a free-standing (010) film of 5 cation layers cut from polar orthorhombic (Pca21) HfO2, polar axis c, bare by HSE06 on r2SCAN+rVV10 geometries (remark: not checked against measurements; it may have no barrier to the lower form; only metastable) → surface energy σ (mean of both faces) 1.96 J m-2, energy above the bulk monoclinic (P21/c) polymorph 717.6 meV per cation, unsigned vacuum potential jump ΔV_vac between opposite faces 0.07 eV